Simulation summary

Formula  Functional  Remark  Excess energy of F on a substitutional site over the most favorable F configuration there [eV]  E(F_Ir + V_Ir pair) − E(most stable F state there) [eV]  Interstitial fluorine energy relative to the most stable fluorine state there [eV]
boundary diffusion of F in fcc Ir along the Σ11 (113)[1-10] symmetric tilt boundary  RPBE  the same calculation in r2SCAN missed its lab check  0.00  0.45  2.24